Simulation summary

## the gas-phase oxidative addition Ir(hfac)(CO)2 + HI → IrH(hfac)I(CO)2, hfac: hexafluoroacetylacetonate
ωB97X-D3(BJ) results
activation entropy at 298 K and 1 bar (from separated reactants, singlet path): -150.6 J/(mol K)
zero-point contribution to the activation enthalpy (from separated reactants, singlet path): 2.7 kJ/mol

## gas-phase oxygen transfer Ir(Me-amd)(CO)2 + N2O → IrO(Me-amd)(CO)2 + N2, Me-amd: N,N'-dimethylacetamidinate
ωB97X-D3(BJ) results
remark: spin-contaminated
activation entropy at 298 K and 1 bar (from separated reactants, singlet path): -151.6 J/(mol K)
zero-point contribution to the activation enthalpy (from separated reactants, singlet path): -7.1 kJ/mol

## the gas-phase protolysis SiH2Cl2 + CH3SH → SiHCl2SCH3 + H2
ωB97X-D3(BJ) results
activation entropy at 298 K and 1 bar (from separated reactants, singlet path): -160.1 J/(mol K)
zero-point contribution to the activation enthalpy (from separated reactants, singlet path): -3.6 kJ/mol

## gas-phase ligand exchange MoO2I2 + CH3CH(CH3)OH → MoO2(CH3CH(CH3)O)I + HI
ωB97X-D3(BJ) results
activation entropy at 298 K and 1 bar (from separated reactants, singlet path): -180.2 J/(mol K)
zero-point contribution to the activation enthalpy (from separated reactants, singlet path): -13.0 kJ/mol

## gas-phase protolysis SiH(N(CH3)2)3 + HCl → SiCl(N(CH3)2)3 + H2
ωB97X-D3(BJ) results
activation entropy at 298 K and 1 bar (from separated reactants, singlet path): -146.7 J/(mol K)
zero-point contribution to the activation enthalpy (from separated reactants, singlet path): 6.8 kJ/mol

## gas-phase protolysis Rh(EtCp)(cod) + HCl → Rh(cod)Cl + EtCpH, EtCpH: 1-ethylcyclopentadiene, cod: 1,5-cyclooctadiene
ωB97X-D3(BJ) results
activation entropy at 298 K and 1 bar (from separated reactants, singlet path): -147.3 J/(mol K)
zero-point contribution to the activation enthalpy (from separated reactants, singlet path): 2.9 kJ/mol

## ligand-exchange pathway from WO2Cl2 + SiH2Cl2 to WH(O)2Cl + SiHCl3 in the gas phase
ωB97X-D3(BJ) results
activation entropy at 298 K and 1 bar (from separated reactants, singlet path): -172.7 J/(mol K)
zero-point contribution to the activation enthalpy (from separated reactants, singlet path): 4.4 kJ/mol

## the gas-phase ligand exchange Mo(CH2CHCH2)Cp(CO)2 + SiCl4 → MoCpCl(CO)2 + SiCl3CH2CHCH2
ωB97X-D3(BJ) results
activation entropy at 298 K and 1 bar (from separated reactants, singlet path): -179.4 J/(mol K)
zero-point contribution to the activation enthalpy (from separated reactants, singlet path): 2.3 kJ/mol

## ligand-exchange pathway from SiHCl3 + Ga(CH3)3 to SiCl3CH3 + GaH(CH3)2 in the gas phase
ωB97X-D3(BJ) results
activation entropy at 298 K and 1 bar (from separated reactants, singlet path): -186.1 J/(mol K)
zero-point contribution to the activation enthalpy (from separated reactants, singlet path): 8.5 kJ/mol

## gas-phase insertion Si(CH3)3(N(CH3)2) + SiHCl → CH3N(CH3)Si(CH3)2SiHClCH3
ωB97X-D3(BJ) results
activation entropy at 298 K and 1 bar (from separated reactants, singlet path): -200.1 J/(mol K)
zero-point contribution to the activation enthalpy (from separated reactants, singlet path): 10.9 kJ/mol

## the gas-phase oxidative addition Rh(acac)(cod) + CH3OH → RhH(CH3O)(acac)(cod), acac: acetylacetonate, cod: 1,5-cyclooctadiene
ωB97X-D3(BJ) results
activation entropy at 298 K and 1 bar (from separated reactants, singlet path): -171.3 J/(mol K)
zero-point contribution to the activation enthalpy (from separated reactants, singlet path): -5.0 kJ/mol

## oxidative addition reaction W(CO)5 + HF → WHF(CO)5 in the gas phase
ωB97X-D3(BJ) results
activation entropy at 298 K and 1 bar (from separated reactants, singlet path): -127.1 J/(mol K)
zero-point contribution to the activation enthalpy (from separated reactants, singlet path): -5.6 kJ/mol

## gas-phase OA reaction Ir(hfac)(CO)2 + CH3CH2I ⟶ Ir(C2H5)(hfac)I(CO)2, hfac: hexafluoroacetylacetonate
ωB97X-D3(BJ) results
activation entropy at 298 K and 1 bar (from separated reactants, singlet path): -168.0 J/(mol K)
zero-point contribution to the activation enthalpy (from separated reactants, singlet path): -5.3 kJ/mol

## gas-phase reaction Rh(CH3O)F5 + CH3OH → Rh(CH3O)2F4 + HF
ωB97X-D3(BJ) results
remark: spin-contaminated; a ground state's spin is unsure
activation entropy at 298 K and 1 bar (from separated reactants, doublet path): -179.5 J/(mol K)
zero-point contribution to the activation enthalpy (from separated reactants, doublet path): -3.4 kJ/mol

## the gas-phase abstraction Ti(CH3CH(CH3)O)4 + CH3 → Ti(CH3CH(CH2)O)(CH3CH(CH3)O)3 + CH4
ωB97X-D3(BJ) results
activation entropy at 298 K and 1 bar (from separated reactants, doublet path): -147.2 J/(mol K)
zero-point contribution to the activation enthalpy (from separated reactants, doublet path): -2.2 kJ/mol

## the gas-phase ligand exchange WOCl4 + GeH4 → WH(O)Cl3 + GeH3Cl
ωB97X-D3(BJ) results
activation entropy at 298 K and 1 bar (from separated reactants, singlet path): -141.8 J/(mol K)
zero-point contribution to the activation enthalpy (from separated reactants, singlet path): 7.1 kJ/mol

## abstraction reaction Al(CH3)3 + O → Al(CH2)(CH3)2 + OH in the gas phase
ωB97X-D3(BJ) results
activation entropy at 298 K and 1 bar (from separated reactants, triplet path): -111.5 J/(mol K)
zero-point contribution to the activation enthalpy (from separated reactants, triplet path): -14.0 kJ/mol

## the gas-phase insertion WH2Cp2 + GeH2 → WH(GeH3)Cp2
ωB97X-D3(BJ) results
activation entropy at 298 K and 1 bar (from separated reactants, singlet path): -164.4 J/(mol K)
zero-point contribution to the activation enthalpy (from separated reactants, singlet path): 9.0 kJ/mol

## gas-phase protolysis MoO2(acac)2 + (CH3)3CNH2 → MoO2((CH3)3CNH)(acac) + Hacac, Hacac: acetylacetone (enol), acac: acetylacetonate
ωB97X-D3(BJ) results
activation entropy at 298 K and 1 bar (from separated reactants, singlet path): -200.0 J/(mol K)
zero-point contribution to the activation enthalpy (from separated reactants, singlet path): 0.6 kJ/mol

## gas-phase reaction SiBr3F + HF → SiBr2F2 + HBr
ωB97X-D3(BJ) results
activation entropy at 298 K and 1 bar (from separated reactants, singlet path): -141.2 J/(mol K)
zero-point contribution to the activation enthalpy (from separated reactants, singlet path): 1.1 kJ/mol

## gas-phase reaction Ta(CH3)2(OH)Cl2 + H2O → Ta(CH3)(OH)2Cl2 + CH4
ωB97X-D3(BJ) results
activation entropy at 298 K and 1 bar (from separated reactants, singlet path): -161.4 J/(mol K)
zero-point contribution to the activation enthalpy (from separated reactants, singlet path): 0.2 kJ/mol

## gas-phase protolysis MoH2Cp2 + HN(CH3)2 → MoH(N(CH3)2)Cp2 + H2
ωB97X-D3(BJ) results
activation entropy at 298 K and 1 bar (from separated reactants, singlet path): -178.3 J/(mol K)
zero-point contribution to the activation enthalpy (from separated reactants, singlet path): -3.4 kJ/mol

## the gas-phase oxidative addition Ir(EtCp)(CO) + CH3CH2I → Ir(C2H5)(EtCp)I(CO)
ωB97X-D3(BJ) results
activation entropy at 298 K and 1 bar (from separated reactants, singlet path): -199.1 J/(mol K)
zero-point contribution to the activation enthalpy (from separated reactants, singlet path): 0.6 kJ/mol

## gas-phase silylation Sc(acac)3 + SiH4 → Sc(SiH3)(acac)2 + Hacac, Hacac: acetylacetone (enol), acac: acetylacetonate
ωB97X-D3(BJ) results
activation entropy at 298 K and 1 bar (from separated reactants, singlet path): -156.7 J/(mol K)
zero-point contribution to the activation enthalpy (from separated reactants, singlet path): 7.6 kJ/mol